Computed values

crystal; symmetry; method; result
Ca2RuGa3; P63/mmc; r2SCAN; "mean Bader basin volume (Ca) 13.8 Å³; mean Bader basin volume (Ru) 24.3 Å³; mean Bader basin volume (Ga) 21.0 Å³"
Ti3CoPt; P21/m; r2SCAN; energy of formation -0.53 eV per atom
YInWO6; P42nm; r2SCAN; distance to the next valence band 0.17 eV
La4MgCo; C2/c; r2SCAN; "field gradient Vzz (Mg) -0.98 ×10²¹ V/m²; field gradient's asymmetry (Mg) 0.48; quadrupole coupling size (Mg) 4.73 MHz; highest NQR line (Mg) 1.36 MHz; field gradient Vzz (Co) -4.94 ×10²¹ V/m²; field gradient's asymmetry (Co) 0.07"